DFT results

When TaCl5 on Al-terminated Al3Ta(110) with 7.2 preadsorbed CH3 per nm² (slab area 1.4 × 10⁻¹⁴ cm² per cell) is calculated with optB88-vdW//rev-vdW-DF2 (remark: the layer has a lower arrangement that the search missed; a rough estimate, and no saddle; the path's top lies elsewhere), the energy to press the molecule through the layer, relative to the gas is 1.61 eV.

We ran r²SCAN+rVV10//rev-vdW-DF2 on SiH4 on Mo3Si(110) with Si termination and an I precoverage of 5.9 per nm² (slab area 1.35 × 10⁻¹⁴ cm² per cell) (remark: a rough estimate, and no saddle) and found that its energy to press the molecule through the layer, relative to the gas is 1.13 eV.

We ran RPBE//rev-vdW-DF2 on Al(C2H5)3 on Al-terminated Al3Ti(110) with 7.1 preadsorbed CH3 per nm² (slab area 1.4 × 10⁻¹⁴ cm² per cell) (remark: the layer has a lower arrangement that the search missed; the search may have missed a lower arrangement of the layer; the layer is metastable; a rough estimate, and no saddle; the path's top lies elsewhere) and found that its energy to press the molecule through the layer, relative to the gas is 3.34 eV.